Computed values

ωB97X-D3(BJ) run on gaseous As(O)H2⁺, singlet, cation of: dihydridooxoarsenic finished: As-O distance = 1.578 Å, As-H distance (center to ligand) = 1.503 Å, H-As-H angle = 117 degrees, H-As-O angle = 121 degrees
ωB97X-D3(BJ) run on gaseous AsO2F⁻, doublet, anion of: fluorodioxoarsenic finished: As-O distance (center to ligand) = 1.652 Å, As-F distance = 1.805 Å, F-As-O angle = 105 degrees, O-As-O angle = 122 degrees